Calculated properties

crystal & case & theory & remark & isotropic ¹H hyperfine coupling a [MHz] & axial ¹H hyperfine coupling b (A∥ = a + 2b) [MHz] & net spin on the atom (in its Voronoi cell) [electrons] \\
\hline
ferroelectric orthorhombic HfO$_{2}$ & hydrogen–yttrium defect pair (H$_{\mathrm{i}}$–Y$_{\mathrm{Hf}}$), charge -1, spin 1/2, about C1 symmetry, nucleus: H with 1 O at 1.53 Å, 2 Hf at 2.18 to 2.39 Å and 1 Y at 2.39 Å, part of the defect and with the most spin & DD-PBE0 on HSE06 geometries & this charge is never the stable one; the electron may be partly the host's own & 773 & 7.76 & 0.469 \\